Computed values

formula, system, functional, remark, result
pristine Co(0001), "Cl atom (in ClSi; bonded to Si) of reacted Si2Cl6 (split into Cl3Si2 (on Co) and 3 × Cl (on Co)), adsorbed at a surface density of 1.19 × 10¹⁴ per cm²", RPBE ΔSCF on r2SCAN+rVV10 geometries, not checked against measurements; other products may be lower, Cl 2p3/2 XPS chemical shift referenced to Cl bonded to Si in the free Si2Cl6 molecule after addition of the adsorbate-free surface's work function -2.39 eV
the reaction CH3CH2OH* → CH3CH2O* + H* on Rh(111) precovered with 6.0 Cl per nm², 1.01 nm² cell, r2SCAN+rVV10//rev-vdW-DF2, the same calculation in rev-vdW-DF2 missed its lab check on clean surfaces' barriers; any barrier to entering the layer is left out; the slab's lower magnetic state isn't used, ETS relative to the gas-phase reactant 0.13 eV
an isolated pair of neutral N and Tc atoms, "lowest electronic state found, spin-unrestricted", scalar-relativistic r2SCAN, -, ⟨S²⟩ value at R = 0.15 Å 2.00; ⟨S²⟩ value at R = 0.2 Å 0.00; ⟨S²⟩ value at R = 0.25 Å 0.00; ⟨S²⟩ value at R = 0.3 Å 0.00; ⟨S²⟩ value at R = 0.35 Å 0.00; ⟨S²⟩ value at R = 0.4 Å 0.00
a single Mo adatom on Mo(110) with Co in a quarter of its top layer, -, transition-state theory on r2SCAN+rVV10 with PBEsol's prefactor, not checked against measurements; the added element's arrangement is assumed, "surface-diffusion hop rate per path, lowest-barrier direction, 25 °C 0.12 s⁻¹; surface-diffusion hop rate per path, lowest-barrier direction, 100 °C 60 s⁻¹; surface-diffusion hop rate per path, lowest-barrier direction, 250 °C 70000 s⁻¹; surface-diffusion hop rate per path, lowest-barrier direction, 400 °C 3.5e+06 s⁻¹"
"Si3≡C• dangling bond near the SiO2/4H-SiC polar-face interfaces, model 4", "depth 0.9 Å in the 4H-SiC, SiO2 on C-face (000-1), interface 2", DFT (r2SCAN), one site in one model; the same calculation in HSE06 failed its lab check, thermodynamic transition level ε(0/-1) relative to the 4H-SiC valence band maximum 1.15 eV
gaseous SiF3(NiPr2), name: (diisopropylamino)trifluorosilane, ωB97M-V without VV10//ωB97X-D3(BJ), -, μ 3.24 D
OH adsorbed on the clean In0.5Ga0.5As(110) surface, "molecular adsorption, coverage 0.69 nm⁻²", r2SCAN+rVV10, the alloy is an ordered stand-in, slab deformation energy 1.18 eV; molecular deformation energy on adsorption 0.00 eV; E_int between the deformed adsorbate and surface -3.79 eV; nonlocal vdW term of the adsorption energy -0.07 eV; change in zero-point vibrational energy on adsorption 0.13 eV; harmonic wavenumber of the highest-frequency adsorbate mode 3759 cm^-1
polar orthorhombic (space group No. 29) HfO2 with Sn on 6.25% of cation sites and uncompensated V_O on 1.56% of the O sublattice, "fully relaxed (zero stress), one Hf30Sn2O63 SQS realization, single ferroelectric domain, Voigt axes 1 ∥ long lattice vector and 3 ∥ P counted from fluorite", DFT-LDA, not checked against measurements, stiffness matrix element C44 91 GPa; stiffness matrix element C55 93 GPa; stiffness matrix element C66 130 GPa
free-standing GaSe monolayer with an O adatom, -, hybrid DFT (HSE06), the same atoms are lower as another defect; not checked against measurements, "E_f(q = 0), O2 gas reference -0.02 eV"
Si dangling bond with two N and one O back bonds near the Si(001)/Si4O5N2 interface, "1.9 Å into the amorphous Si4O5N2 from interface 1, total charge 0, reaction: Si-H + HF → Si-F + H2", r2SCAN + transition-state theory with a kT/h prefactor, one path at one site in one model; not checked against measurements, "common logarithm of the forward rate coefficient in s⁻¹, with zero-point correction, at 125 °C -6.1; common logarithm of the forward rate coefficient in s⁻¹, with zero-point correction, at 400 °C 1.9; log10 of the backward rate constant in s⁻¹, including ZPE correction, at 125 °C -22.3; log10 of the backward rate constant in s⁻¹, including ZPE correction, at 400 °C -7.7"
amorphous Al2O3 with 7.2 OH per nm², "reaction Ru(tmm)(CO)3 → Ru(tmm)(CO)2* + CO (Ru(tmm)(CO)3 = tricarbonyl(trimethylenemethane)ruthenium) at a full inhibitor layer of bis(dimethylamino)dimethylsilane (bound by SiMe2(NMe2)2 + H* → SiC4H12N* + C2H7N; 1.8 per nm²), less one molecule per cell,, 1.11 nm² cell, gas at 10 Pa", transition-state theory on optB88-vdW//r2SCAN+rVV10, not checked against measurements; an unconfirmed saddle; one patch of a glass that a learned potential made; the slab has a lower form; with estimated vibrations, "Arrhenius parameter Ea for the rate constant from the adsorbed state at 250 °C 1.51 eV; lg(k/s⁻¹) for the reaction starting from the adsorbed state, 250 °C -1.1; lg(k_rev/s⁻¹), T = 250 °C 5.9; log10 γ (γ = reaction probability per collision) at 250 °C -10.5"
reaction (Cp)* → cyclo[CCHCHCHCH]* + H* on Al/Ni-terminated NiAl(110) precovered with 12.8 Al per nm², 0.94 nm² of surface per periodic cell, harmonic transition-state theory on rev-vdW-DF2, this method missed its lab check on clean surfaces' barriers; the surface itself rearranges, log10 of the rate constant of the forward reaction in s⁻¹ at 200 °C -2.5; log10 of the rate constant of the forward reaction in s⁻¹ at 300 °C 0.1; log10 of the rate constant of the forward reaction in s⁻¹ at 400 °C 2.0
an intermediate of the gas-phase ligand exchange Co(CH2CHCH2)(CO)3 + AlH3 → CoH(CO)3 + AlH2(CH2CHCH2), "singlet, with both the old and the new bonds, off the path", ωB97X-V, -, d(Al–C) for the bond formed by the reaction 2.30 angstrom; Mayer bond order of the Al–C bond formed in the reaction 0.74
Al–ligand bond cleavage on Al-terminated γ-TiAl(110) (Al(N(CH3)2)2Cl* → Al(N(CH3)2)Cl* + N(CH3)2*), -, harmonic transition-state theory on RPBE//rev-vdW-DF2, -, "log10 of the rate constant of the forward reaction in s⁻¹ at 200 °C 5.0; log10 of the rate constant of the forward reaction in s⁻¹ at 300 °C 6.4; log10 of the rate constant of the forward reaction in s⁻¹ at 400 °C 7.5; log10(k_rev/s⁻¹) at 300 °C, per site at unit coverages 5.6; reactive sticking coefficient at 300 °C (log10) -1.8"
Mo(HF)(NH)F bound to the (001) face of β-Mo2N terminated by both molybdenum and nitrogen, -, r2SCAN+rVV10//rev-vdW-DF2, "the same calculation in rev-vdW-DF2 missed its lab check; some starts fell apart, so it may be short-lived", formation energy w.r.t. Mo(s) + HF(g) + NH3(g) + H2(g) -2.11 eV
vacancy-containing CaTiO3 perovskite (1 Ca-site and 1 O-site vacancy in 8 formula units), "most stable configuration found, fully relaxed, P1 symmetry, pseudocubic a ≤ b ≤ c", r2SCAN+rVV10, not checked against measurements; functionals give different space groups; includes local shifts around the defects, avg. Ti polar shift ∥ a 0.035 angstrom; b component of the average Ti polar displacement 0.108 angstrom; polar displacement parallel to c averaged over titanium sites 0.000 angstrom